transition-state theory on r2SCAN+rVV10 run on bare W(110), reaction [C4H7O]* + MoF6 → F* + [C4H7O]MoF5* at a full inhibitor layer of butanal (bound by butanal → C4H7O* + ½ H2; 4.0 per nm²), 1.48 nm² cell, gas at 10 Pa (remark: not checked against measurements; from a constrained structure, not a true saddle; the adsorbed precursor is ionized, so this holds only at about one per cell; the product can fall back, so it assumes a further step that takes 1 s; the top may be a constrained point on the way into the layer; with estimated vibrations) finished: log10(r_net / s⁻¹) per site at 250 °C, competing reactions neglected = 4.2, log10(r_net / s⁻¹) per site at 400 °C, competing reactions neglected = 1.2, log10(r_net / s⁻¹) per site at 550 °C, competing reactions neglected = -1.3
r2SCAN+rVV10 run on amorphous SiO2 with 4.1 OH/nm², reaction O-[C3H9Si]* + Cu(dmap)2 → O-Cu(dmap)* + [C3H9Si]dmap (Cu(dmap)2 = bis(1-dimethylamino-2-propoxo)copper) at a full inhibitor layer of (dimethylamino)trimethylsilane (bound by SiMe3(NMe2) + H* → SiC3H9* + C2H7N; 2.8 per nm²), less one molecule per cell,, 1.45 nm² cell (remark: not checked against measurements; an unconfirmed saddle; one patch of a glass that a learned potential made; the slab has a lower form) finished: saddle-point energy relative to the isolated reactants = 0.97 eV, activation energy E_a referenced to the adsorbed state = 2.09 eV